Simulation summary

According to Boltzmann equation in PET-OMat, on a structure that the potential relaxed and DFT didn't, cubic LuNaGe (space group No. 216) (temperature: 300, grain: 50) has an average κ$_L$ at room temperature (MLIP, BTE) of 7.11 W/(m·K), a lattice thermal conductivity along the most conductive direction at room temperature from the Boltzmann transport equation with a machine-learned potential of 7.11 W/(m·K), a smallest principal value of the MLIP-based BTE lattice thermal conductivity tensor at room temperature of 7.11 W/(m·K), a ratio of largest to smallest principal lattice thermal conductivity at room temperature from the phonon Boltzmann equation with a machine-learnt potential of 1.00, a MLIP-BTE average κ$_{lat}$ at room temperature with no isotope scattering of 7.14 W/(m·K) and an average phonon linewidth-to-frequency ratio at room temperature from the Boltzmann transport equation with a machine-learned interatomic potential of 2.5 %. At the Boltzmann equation in PET-MAD, on a structure that the potential relaxed and DFT didn't level, rhombohedral Ir$_2$Se$_3$ (space group No. 167) (temperature: 300) shows an average κ$_L$ at room temperature (MLIP, BTE) of 18.11 W/(m·K), a lattice thermal conductivity along the most conductive direction at room temperature from the Boltzmann transport equation with a machine-learned potential of 18.49 W/(m·K), a smallest principal value of the MLIP-based BTE lattice thermal conductivity tensor at room temperature of 17.92 W/(m·K), a ratio of largest to smallest principal lattice thermal conductivity at room temperature from the phonon Boltzmann equation with a machine-learnt potential of 1.03, a MLIP-BTE average κ$_{lat}$ at room temperature with no isotope scattering of 18.57 W/(m·K) and an average phonon linewidth-to-frequency ratio at room temperature from the Boltzmann transport equation with a machine-learned interatomic potential of 0.3 %. At the Boltzmann equation in PET-MAD, on a structure that the potential relaxed and DFT didn't level, BeGa2O4 (space group R-3) (temperature: 300) shows an average κ$_L$ at room temperature (MLIP, BTE) of 13.20 W/(m·K), a lattice thermal conductivity along the most conductive direction at room temperature from the Boltzmann transport equation with a machine-learned potential of 18.58 W/(m·K), a smallest principal value of the MLIP-based BTE lattice thermal conductivity tensor at room temperature of 10.52 W/(m·K), a ratio of largest to smallest principal lattice thermal conductivity at room temperature from the phonon Boltzmann equation with a machine-learnt potential of 1.77, a MLIP-BTE average κ$_{lat}$ at room temperature with no isotope scattering of 13.33 W/(m·K) and an average phonon linewidth-to-frequency ratio at room temperature from the Boltzmann transport equation with a machine-learned interatomic potential of 0.8 %. At the Boltzmann equation in PET-MAD, on a structure that the potential relaxed and DFT didn't level, monoclinic KSbSe$_2$ (space group No. 15) (temperature: 300) shows an average κ$_L$ at room temperature (MLIP, BTE) of 0.87 W/(m·K), a lattice thermal conductivity along the most conductive direction at room temperature from the Boltzmann transport equation with a machine-learned potential of 1.13 W/(m·K), a smallest principal value of the MLIP-based BTE lattice thermal conductivity tensor at room temperature of 0.70 W/(m·K), a ratio of largest to smallest principal lattice thermal conductivity at room temperature from the phonon Boltzmann equation with a machine-learnt potential of 1.61, a MLIP-BTE average κ$_{lat}$ at room temperature with no isotope scattering of 0.87 W/(m·K) and an average phonon linewidth-to-frequency ratio at room temperature from the Boltzmann transport equation with a machine-learned interatomic potential of 5.7 %. According to Boltzmann equation in PET-MAD, on a structure that the potential relaxed and DFT didn't, monoclinic Ba$_2$GeO$_4$ (space group No. 12) (temperature: 300) has an average κ$_L$ at room temperature (MLIP, BTE) of 1.74 W/(m·K), a lattice thermal conductivity along the most conductive direction at room temperature from the Boltzmann transport equation with a machine-learned potential of 2.00 W/(m·K), a smallest principal value of the MLIP-based BTE lattice thermal conductivity tensor at room temperature of 1.51 W/(m·K), a ratio of largest to smallest principal lattice thermal conductivity at room temperature from the phonon Boltzmann equation with a machine-learnt potential of 1.33, a MLIP-BTE average κ$_{lat}$ at room temperature with no isotope scattering of 1.75 W/(m·K) and an average phonon linewidth-to-frequency ratio at room temperature from the Boltzmann transport equation with a machine-learned interatomic potential of 3.8 %. At the Boltzmann equation in PET-OMAD (on a structure that the potential relaxed and DFT didn't) level, tetragonal Si$_2$BAs (space group No. 122) (temperature: 300) shows an average κ$_L$ at room temperature (MLIP, BTE) of 61.80 W/(m·K), a lattice thermal conductivity along the most conductive direction at room temperature from the Boltzmann transport equation with a machine-learned potential of 62.50 W/(m·K), a smallest principal value of the MLIP-based BTE lattice thermal conductivity tensor at room temperature of 60.2 W/(m·K), a ratio of largest to smallest principal lattice thermal conductivity at room temperature from the phonon Boltzmann equation with a machine-learnt potential of 1.04, a MLIP-BTE average κ$_{lat}$ at room temperature with no isotope scattering of 63.00 W/(m·K) and an average phonon linewidth-to-frequency ratio at room temperature from the Boltzmann transport equation with a machine-learned interatomic potential of 0.3 %. According to Boltzmann equation in PET-MAD, on a structure that the potential relaxed and DFT didn't, tetragonal YLuO$_2$Te (space group No. 129) (temperature: 300) has an average κ$_L$ at room temperature (MLIP, BTE) of 8.58 W/(m·K), a lattice thermal conductivity along the most conductive direction at room temperature from the Boltzmann transport equation with a machine-learned potential of 11.94 W/(m·K), a smallest principal value of the MLIP-based BTE lattice thermal conductivity tensor at room temperature of 1.86 W/(m·K), a ratio of largest to smallest principal lattice thermal conductivity at room temperature from the phonon Boltzmann equation with a machine-learnt potential of 6.43, a MLIP-BTE average κ$_{lat}$ at room temperature with no isotope scattering of 8.72 W/(m·K) and an average phonon linewidth-to-frequency ratio at room temperature from the Boltzmann transport equation with a machine-learned interatomic potential of 1.2 %. According to Boltzmann equation in PET-MAD, on a structure that the potential relaxed and DFT didn't, tetragonal Zn$_5$Ag$_2$P$_2$I$_6$ (space group No. 121) (temperature: 300) has an average κ$_L$ at room temperature (MLIP, BTE) of 0.53 W/(m·K), a lattice thermal conductivity along the most conductive direction at room temperature from the Boltzmann transport equation with a machine-learned potential of 0.54 W/(m·K), a smallest principal value of the MLIP-based BTE lattice thermal conductivity tensor at room temperature of 0.52 W/(m·K), a ratio of largest to smallest principal lattice thermal conductivity at room temperature from the phonon Boltzmann equation with a machine-learnt potential of 1.04, a MLIP-BTE average κ$_{lat}$ at room temperature with no isotope scattering of 0.54 W/(m·K) and an average phonon linewidth-to-frequency ratio at room temperature from the Boltzmann transport equation with a machine-learned interatomic potential of 3.4 %. At the Boltzmann equation in PET-MAD, on a structure that the potential relaxed and DFT didn't level, orthorhombic IrSbSe (space group No. 31) (temperature: 300) shows an average κ$_L$ at room temperature (MLIP, BTE) of 23.54 W/(m·K), a lattice thermal conductivity along the most conductive direction at room temperature from the Boltzmann transport equation with a machine-learned potential of 27.81 W/(m·K), a smallest principal value of the MLIP-based BTE lattice thermal conductivity tensor at room temperature of 20.79 W/(m·K), a ratio of largest to smallest principal lattice thermal conductivity at room temperature from the phonon Boltzmann equation with a machine-learnt potential of 1.34, a MLIP-BTE average κ$_{lat}$ at room temperature with no isotope scattering of 24.12 W/(m·K) and an average phonon linewidth-to-frequency ratio at room temperature from the Boltzmann transport equation with a machine-learned interatomic potential of 0.2 %. At the Boltzmann equation in PET-OMat (on a structure that the potential relaxed and DFT didn't) level, CoSbTe (space group P213) (temperature: 300, grain: 50) shows an average κ$_L$ at room temperature (MLIP, BTE) of 11.00 W/(m·K), a lattice thermal conductivity along the most conductive direction at room temperature from the Boltzmann transport equation with a machine-learned potential of 11.00 W/(m·K), a smallest principal value of the MLIP-based BTE lattice thermal conductivity tensor at room temperature of 11 W/(m·K), a ratio of largest to smallest principal lattice thermal conductivity at room temperature from the phonon Boltzmann equation with a machine-learnt potential of 1.00, a MLIP-BTE average κ$_{lat}$ at room temperature with no isotope scattering of 11.20 W/(m·K) and an average phonon linewidth-to-frequency ratio at room temperature from the Boltzmann transport equation with a machine-learned interatomic potential of 0.6 %. According to Boltzmann equation in PET-OMAD, on a structure that the potential relaxed and DFT didn't, rhombohedral Ru$_3$Zr$_2$Sb$_2$ (space group No. 160) (temperature: 300) has an average κ$_L$ at room temperature (MLIP, BTE) of 9.91 W/(m·K), a lattice thermal conductivity along the most conductive direction at room temperature from the Boltzmann transport equation with a machine-learned potential of 10.37 W/(m·K), a smallest principal value of the MLIP-based BTE lattice thermal conductivity tensor at room temperature of 8.97 W/(m·K), a ratio of largest to smallest principal lattice thermal conductivity at room temperature from the phonon Boltzmann equation with a machine-learnt potential of 1.16, a MLIP-BTE average κ$_{lat}$ at room temperature with no isotope scattering of 10.65 W/(m·K) and an average phonon linewidth-to-frequency ratio at room temperature from the Boltzmann transport equation with a machine-learned interatomic potential of 0.5 %. At the Boltzmann equation in PET-MAD, on a structure that the potential relaxed and DFT didn't level, trigonal ThLaN$_2$Cl (space group No. 156) (temperature: 300) shows an average κ$_L$ at room temperature (MLIP, BTE) of 7.70 W/(m·K), a lattice thermal conductivity along the most conductive direction at room temperature from the Boltzmann transport equation with a machine-learned potential of 10.60 W/(m·K), a smallest principal value of the MLIP-based BTE lattice thermal conductivity tensor at room temperature of 1.91 W/(m·K), a ratio of largest to smallest principal lattice thermal conductivity at room temperature from the phonon Boltzmann equation with a machine-learnt potential of 5.55, a MLIP-BTE average κ$_{lat}$ at room temperature with no isotope scattering of 7.74 W/(m·K) and an average phonon linewidth-to-frequency ratio at room temperature from the Boltzmann transport equation with a machine-learned interatomic potential of 1.5 %. At the Boltzmann equation in PET-MAD, on a structure that the potential relaxed and DFT didn't level, HgCdSn2O6 (space group Pmn21) (temperature: 300) shows an average κ$_L$ at room temperature (MLIP, BTE) of 2.76 W/(m·K), a lattice thermal conductivity along the most conductive direction at room temperature from the Boltzmann transport equation with a machine-learned potential of 2.96 W/(m·K), a smallest principal value of the MLIP-based BTE lattice thermal conductivity tensor at room temperature of 2.51 W/(m·K), a ratio of largest to smallest principal lattice thermal conductivity at room temperature from the phonon Boltzmann equation with a machine-learnt potential of 1.18, a MLIP-BTE average κ$_{lat}$ at room temperature with no isotope scattering of 2.77 W/(m·K) and an average phonon linewidth-to-frequency ratio at room temperature from the Boltzmann transport equation with a machine-learned interatomic potential of 3.7 %. At the Boltzmann equation in PET-MAD, on a structure that the potential relaxed and DFT didn't level, wurtzite ZnS (space group No. 186) (temperature: 300) shows an average κ$_L$ at room temperature (MLIP, BTE) of 41.74 W/(m·K), a lattice thermal conductivity along the most conductive direction at room temperature from the Boltzmann transport equation with a machine-learned potential of 42.73 W/(m·K), a smallest principal value of the MLIP-based BTE lattice thermal conductivity tensor at room temperature of 41.24 W/(m·K), a ratio of largest to smallest principal lattice thermal conductivity at room temperature from the phonon Boltzmann equation with a machine-learnt potential of 1.04, a MLIP-BTE average κ$_{lat}$ at room temperature with no isotope scattering of 46.25 W/(m·K) and an average phonon linewidth-to-frequency ratio at room temperature from the Boltzmann transport equation with a machine-learned interatomic potential of 1.8 %. When ZnS (phase not stated) is measured, the thermal conductivity is 0.27 W/(cm K), or 27 W/(m K) (300 K, pulse method). According to Boltzmann equation in PET-MAD, on a structure that the potential relaxed and DFT didn't, K2InBi2 (space group Pnma) (temperature: 300) has an average κ$_L$ at room temperature (MLIP, BTE) of 0.25 W/(m·K), a lattice thermal conductivity along the most conductive direction at room temperature from the Boltzmann transport equation with a machine-learned potential of 0.29 W/(m·K), a smallest principal value of the MLIP-based BTE lattice thermal conductivity tensor at room temperature of 0.22 W/(m·K), a ratio of largest to smallest principal lattice thermal conductivity at room temperature from the phonon Boltzmann equation with a machine-learnt potential of 1.29, a MLIP-BTE average κ$_{lat}$ at room temperature with no isotope scattering of 0.26 W/(m·K) and an average phonon linewidth-to-frequency ratio at room temperature from the Boltzmann transport equation with a machine-learned interatomic potential of 5.0 %. According to Boltzmann equation in PET-MAD, on a structure that the potential relaxed and DFT didn't, monoclinic Mg$_2$Li$_3$SbO$_6$ (space group No. 12) (temperature: 300) has an average κ$_L$ at room temperature (MLIP, BTE) of 4.69 W/(m·K), a lattice thermal conductivity along the most conductive direction at room temperature from the Boltzmann transport equation with a machine-learned potential of 5.96 W/(m·K), a smallest principal value of the MLIP-based BTE lattice thermal conductivity tensor at room temperature of 3.00 W/(m·K), a ratio of largest to smallest principal lattice thermal conductivity at room temperature from the phonon Boltzmann equation with a machine-learnt potential of 1.99, a MLIP-BTE average κ$_{lat}$ at room temperature with no isotope scattering of 4.72 W/(m·K) and an average phonon linewidth-to-frequency ratio at room temperature from the Boltzmann transport equation with a machine-learned interatomic potential of 4.2 %. At the Boltzmann equation in PET-MAD, on a structure that the potential relaxed and DFT didn't level, monoclinic Pt$_2$ZnSrO$_6$ (space group No. 12) (temperature: 300) shows an average κ$_L$ at room temperature (MLIP, BTE) of 8.01 W/(m·K), a lattice thermal conductivity along the most conductive direction at room temperature from the Boltzmann transport equation with a machine-learned potential of 10.18 W/(m·K), a smallest principal value of the MLIP-based BTE lattice thermal conductivity tensor at room temperature of 3.80 W/(m·K), a ratio of largest to smallest principal lattice thermal conductivity at room temperature from the phonon Boltzmann equation with a machine-learnt potential of 2.68, a MLIP-BTE average κ$_{lat}$ at room temperature with no isotope scattering of 8.11 W/(m·K) and an average phonon linewidth-to-frequency ratio at room temperature from the Boltzmann transport equation with a machine-learned interatomic potential of 1.6 %. At the Boltzmann equation in PET-OMat, on a structure that the potential relaxed and DFT didn't level, rhombohedral Ce$_3$N$_4$ (space group No. 166) (temperature: 300) shows an average κ$_L$ at room temperature (MLIP, BTE) of 4.28 W/(m·K), a lattice thermal conductivity along the most conductive direction at room temperature from the Boltzmann transport equation with a machine-learned potential of 4.62 W/(m·K), a smallest principal value of the MLIP-based BTE lattice thermal conductivity tensor at room temperature of 3.59 W/(m·K), a ratio of largest to smallest principal lattice thermal conductivity at room temperature from the phonon Boltzmann equation with a machine-learnt potential of 1.29, a MLIP-BTE average κ$_{lat}$ at room temperature with no isotope scattering of 4.28 W/(m·K) and an average phonon linewidth-to-frequency ratio at room temperature from the Boltzmann transport equation with a machine-learned interatomic potential of 4.3 %. At the Boltzmann equation in PET-MAD, on a structure that the potential relaxed and DFT didn't level, tetragonal Ag$_4$SiO$_4$ (space group No. 119) (temperature: 300) shows an average κ$_L$ at room temperature (MLIP, BTE) of 1.57 W/(m·K), a lattice thermal conductivity along the most conductive direction at room temperature from the Boltzmann transport equation with a machine-learned potential of 1.96 W/(m·K), a smallest principal value of the MLIP-based BTE lattice thermal conductivity tensor at room temperature of 0.80 W/(m·K), a ratio of largest to smallest principal lattice thermal conductivity at room temperature from the phonon Boltzmann equation with a machine-learnt potential of 2.46, a MLIP-BTE average κ$_{lat}$ at room temperature with no isotope scattering of 1.58 W/(m·K) and an average phonon linewidth-to-frequency ratio at room temperature from the Boltzmann transport equation with a machine-learned interatomic potential of 5.4 %. At the Boltzmann equation in PET-OMAD, on a structure that the potential relaxed and DFT didn't level, ZrO2 (space group Pca21) (temperature: 300) shows an average κ$_L$ at room temperature (MLIP, BTE) of 8.39 W/(m·K), a lattice thermal conductivity along the most conductive direction at room temperature from the Boltzmann transport equation with a machine-learned potential of 8.72 W/(m·K), a smallest principal value of the MLIP-based BTE lattice thermal conductivity tensor at room temperature of 7.82 W/(m·K), a ratio of largest to smallest principal lattice thermal conductivity at room temperature from the phonon Boltzmann equation with a machine-learnt potential of 1.12, a MLIP-BTE average κ$_{lat}$ at room temperature with no isotope scattering of 8.46 W/(m·K) and an average phonon linewidth-to-frequency ratio at room temperature from the Boltzmann transport equation with a machine-learned interatomic potential of 1.9 %. Experiment gives ZrO2 (phase not stated) a thermal conductivity of 2.1 W/(m K) (ceramic, 298 K). According to Boltzmann equation in PET-MAD, on a structure that the potential relaxed and DFT didn't, orthorhombic CuSrO$_2$F (space group No. 67) (temperature: 300) has an average κ$_L$ at room temperature (MLIP, BTE) of 9.61 W/(m·K), a lattice thermal conductivity along the most conductive direction at room temperature from the Boltzmann transport equation with a machine-learned potential of 19.13 W/(m·K), a smallest principal value of the MLIP-based BTE lattice thermal conductivity tensor at room temperature of 4.15 W/(m·K), a ratio of largest to smallest principal lattice thermal conductivity at room temperature from the phonon Boltzmann equation with a machine-learnt potential of 4.61, a MLIP-BTE average κ$_{lat}$ at room temperature with no isotope scattering of 9.70 W/(m·K) and an average phonon linewidth-to-frequency ratio at room temperature from the Boltzmann transport equation with a machine-learned interatomic potential of 1.8 %. According to Boltzmann equation in PET-MAD (on a structure that the potential relaxed and DFT didn't), tetragonal ZnLaSbO (space group No. 129) (temperature: 300) has an average κ$_L$ at room temperature (MLIP, BTE) of 2.80 W/(m·K), a lattice thermal conductivity along the most conductive direction at room temperature from the Boltzmann transport equation with a machine-learned potential of 3.70 W/(m·K), a smallest principal value of the MLIP-based BTE lattice thermal conductivity tensor at room temperature of 1.20 W/(m·K), a ratio of largest to smallest principal lattice thermal conductivity at room temperature from the phonon Boltzmann equation with a machine-learnt potential of 3.15, a MLIP-BTE average κ$_{lat}$ at room temperature with no isotope scattering of 2.80 W/(m·K) and an average phonon linewidth-to-frequency ratio at room temperature from the Boltzmann transport equation with a machine-learned interatomic potential of 2.8 %. According to Boltzmann equation in PET-OMat, on a structure that the potential relaxed and DFT didn't, AcBO3 (space group P21/m) (temperature: 300) has an average κ$_L$ at room temperature (MLIP, BTE) of 2.11 W/(m·K), a lattice thermal conductivity along the most conductive direction at room temperature from the Boltzmann transport equation with a machine-learned potential of 2.71 W/(m·K), a smallest principal value of the MLIP-based BTE lattice thermal conductivity tensor at room temperature of 1.60 W/(m·K), a ratio of largest to smallest principal lattice thermal conductivity at room temperature from the phonon Boltzmann equation with a machine-learnt potential of 1.70, a MLIP-BTE average κ$_{lat}$ at room temperature with no isotope scattering of 2.13 W/(m·K) and an average phonon linewidth-to-frequency ratio at room temperature from the Boltzmann transport equation with a machine-learned interatomic potential of 5.6 %. At the Boltzmann equation in PET-MAD (on a structure that the potential relaxed and DFT didn't) level, orthorhombic CaLiN (space group No. 62) (temperature: 300) shows an average κ$_L$ at room temperature (MLIP, BTE) of 8.70 W/(m·K), a lattice thermal conductivity along the most conductive direction at room temperature from the Boltzmann transport equation with a machine-learned potential of 11.70 W/(m·K), a smallest principal value of the MLIP-based BTE lattice thermal conductivity tensor at room temperature of 6.60 W/(m·K), a ratio of largest to smallest principal lattice thermal conductivity at room temperature from the phonon Boltzmann equation with a machine-learnt potential of 1.77, a MLIP-BTE average κ$_{lat}$ at room temperature with no isotope scattering of 8.80 W/(m·K) and an average phonon linewidth-to-frequency ratio at room temperature from the Boltzmann transport equation with a machine-learned interatomic potential of 2.1 %.